Calculated properties

* HfSi5N8 (I-4), +3% biaxial strain in the (001) plane: DFT-r2SCAN volume 11 Å³ per atom
* BaP2O4H4 (Ccce), under uniaxial strain of +1% in the [001] direction: r2SCAN+D3(BJ) longest distance from P to its first shell of neighbours 1.512 Å
* Y4HfZr3O14 (R-3m): DFT-r2SCAN lattice constant a 7.408 Å, lattice constant c 18.17 Å, density 5.950 g/cm³, mean distance to the nearest neighbour 2.126 Å, shortest distance from O to its first shell of neighbours 2.059 Å, longest distance from O to its first shell of neighbours 2.278 Å
* Sn3Si4Ge7 (R3m), R3m site ordering, fraction of unlike pairs = 29%: DFT-PBEsol volume 24 Å³ per atom
* TiMn2Te6 (C2/m), +1.5% shear strain between [010] and [001]: PBEsol+DMFT largest lasting moment of a d shell in the paramagnet 2.904 μB, largest instantaneous moment of a d shell 3.181 μB
* Pd4Zn3Al (I4/mmm): WC density of states within about 0.2 eV of the Fermi level 0.369 states/eV per atom
* Ti2GaC MAX phase (P6_3/mmc), under uniaxial strain of -1.2% in the [0001] direction: DFT-r2SCAN calculated band gap 0.0 eV
* C7H4Br2O (P21): r2SCAN+D3(BJ) energy of formation -0.1 eV per atom
* Ti3Mo4 (I4/mmm): DFT-PBEsol elastic constant C33 270.3 GPa, elastic constant C44 64.64 GPa, Poisson's ratio (Hill average) 0.315, longitudinal speed of sound in a polycrystal 6.015 km/s, transverse speed of sound in a polycrystal 3.128 km/s, elastic Debye temperature 417.6 K
* CaPdCl6 (R-3m), on the lattice of SrPdCl6: M05-2X (remark: doubtful: the run may have ended in a false, metastable or unconverged electronic or spin state) calculated smallest direct gap 4.226 eV
* AgCd2GaTe4 (I-42m): DFT-r2SCAN (remark: doubtful: it includes the strain energy of another functional's geometry) energy of formation -0.4 eV per atom
* Ni2Ge (dinickel germanide) (P-62m): SG4 density of states within about 0.2 eV of the Fermi level 0.373 states/eV per atom